When the S-Al pair (S_{O}–Al_{Si}) in alpha-quartz O2Si (C1-symmetric defect with net charge +2) is calculated with RPBE at r2SCAN's lattice, the average Al–O bond length over 2 bonds to the defect Al is 1.699 angstrom. We ran PBEsol on Nb diffusion along the Σ3 (112)[1-10] symmetric tilt grain boundary in bcc Mo (remark: the same calculation in r2SCAN missed its lab check) and found that its migration energy of the Nb–vacancy pair on Mo sites along [1-10] is 1.43 eV and its migration energy of the Nb–vacancy pair on Mo sites along [11-1] is 1.29 eV. We ran PBEsol on migration of the He interstitial in rhombohedral AlLaO3 (path: the lowest for long-range travel, charge 0) (remark: rough, as the host's stress is far from linear; depends on the cell's size; not checked against measurements) and found that its lowest principal value of the elastic dipole difference, saddle point minus orientation-averaged ground state (positive = expansive) is -6.8 eV, its intermediate principal component of the activation elastic dipole, saddle point minus orientation-averaged ground state (positive if it expands the crystal) is -2.4 eV and its largest eigenvalue of ΔPij = Pij(saddle) − ⟨Pij(ground state)⟩ averaged over orientations (positive for lattice expansion) is 15.1 eV. When a Ga atom (bonded to 4 O; 4.00 Å from the defect) at interstitial H (charge +1; as a hydroxyl; nearest metals Ga at 2.3 Å, Ga at 2.3 Å, Ga at 2.5 Å, Ga at 2.5 Å and Ga at 3.1 Å) in amorphous Ga2O3 is calculated with HSE06 on r2SCAN geometries (remark: such values missed their lab check; a learned potential made the glass; the sign means little, as η is near 1), the ⁷¹Ga quadrupolar coupling constant C_Q is -14.3 MHz.